Simulation summary

Formula & Space group & Case & Theory & Remark & Result \\
\hline
AsCa2H & No. 63 & neutral vacant As site (Va(As)), calculated in a cell of 32 atoms & GAM & - & total magnetization of the cell 1.001 μ_B; largest single-site spin moment (m_max) 0.047 μ_B \\
Mo6NbW3(100) surface & No. 11 & film thickness 14.9 Å & PBEsol & - & specific surface energy 3.48 J m⁻² \\
Cu4MoPt5(101) surface & No. 123 & film thickness 5.4 Å & r2SCAN & - & specific surface energy 2.01 J m⁻² \\
Al3CuNi4 & No. 123 & - & PBEsol & without LO-TO splitting & highest optical phonon frequency at Γ 360 cm⁻¹ \\
HfS4Ti & No. 12 & free-standing 2D crystal, 4L & HSE06+D3 & - & E_vac − E_CBM 5.44 eV \\
BaSrTe2 & No. 160 & Sb atom occupying a Te lattice site (Sb(Te)) (site 2 of 2), 1 in every 14 substituted & PBEsol & - & substitution energy E_sub 2.50 eV \\
Cl5Cs2Ni(100) surface & No. 107 & film thickness 14.4 Å & PBEsol & - & specific surface energy 0.12 J m⁻² \\
Cd3Se5TeZn3 & No. 156 & Ga atom occupying a Zn lattice site (Ga(Zn)) (site 2 of 3), 1 in every 12 substituted & r2SCAN & - & unit-cell edge length a 4.232 Å; unit-cell parameter c 20.83 Å; doped-site bond distance d_avg, averaged over the 4 nearest neighbours 2.582 Å; relative variation of the volume per atom 0.757 % \\
AuNiPdSn2 & No. 156 & Bi atom occupying a Sn lattice site (Bi(Sn)) (next to 3 Ni and 3 Pd), 1 in every 12 substituted & r2SCAN+SOC & doubtful: it includes the strain energy of another functional's geometry & substitution energy E_sub 1.07 eV \\
1T-hafnium disulfide & - & Ru atom occupying a Hf lattice site (Ru(Hf)), 1 in every 9 substituted & r2SCAN+rVV10 & - & total magnetization of the cell 2 μ_B; largest single-site spin moment (m_max) 1.306 μ_B \\
Al3As3InSb & No. 160 & - & PBEsol & - & lowest zone-center optical phonon frequency (negative if imaginary) 41.65 cm⁻¹ \\
Fe8Pt7Sb & No. 12 & distant pair & r2SCAN & - & shortest Sb···Sb pair distance d_min 4.717 Å \\